Calculated properties

MACE-MPA-0 (machine-learned potential) predicts that rhombohedral ZnPbO$_{3}$ (R32) (R32-ordered, unlike-pair fraction 71%) has a relative energy vs. R3c ordering of 23.18 meV/atom.